{"formula": "4H-carborundum", "sg": "P6_3mc, no. 186", "case": "Rh(Si), 4H polytype, Si(h) site, q = +1, no phonon-carrier scattering, directionally averaged", "xc": "r²SCAN + T-matrix and Boltzmann transport", "remark": "this method missed its lab check on dopants that give free carriers; the defect's scattering is probably a little low", "threshold defect concentration (lowering the lattice thermal conductivity at 300 K by 10%) [cm⁻³]": 1.5e+18, "threshold defect concentration (lowering the lattice thermal conductivity at 300 K by 50%) [cm⁻³]": 5.3e+19}